Calculated properties

| compound | case | functional | remark | thermodynamic threshold energy at 0 K [eV] |
|---|---|---|---|---|
| the gas-phase dissociative electron attachment e⁻ + CHCl=CHCl → CHCl⁻ + CHCl | parent molecule: (Z)-1,2-dichloroethylene | r²SCAN-D4//ωB97X-D3(BJ) | not checked against measurements; a ground state's spin is unsure | 5.14 |
| the gas-phase dissociative electron attachment e⁻ + AlMeCl2 → AlMeCl + Cl⁻ | - | r²SCAN-D4//ωB97X-D3(BJ) | not checked against measurements | 1.46 |
| gas-phase dissociative electron attachment e⁻ + WCpH2 → WH2 + Cp⁻ | - | B2GP-PLYP-D3(BJ)//ωB97X-D3(BJ) | not checked against measurements; a ground state's spin is unsure | 2.64 |
| gas-phase electron-impact dissociative ionization AlH(SiH3) + e⁻ → SiH3⁺ + AlH + 2e⁻ | - | r²SCAN-D4//ωB97X-D3(BJ) | not checked against measurements | 10.07 |